DFT results

A neutral Pb atom on Si's site in clean silicon (001) 2×1 surface under an equibiaxial in-plane strain of +3.0% (2.51 nm² surface cell) was studied in rev-vdW-DF2//r2SCAN+rVV10 (remark: r2SCAN+rVV10 missed its lab check), where its segregation energy to the 6th atomic layer from the 9th (negative = energetically favored) equals -0.03 eV.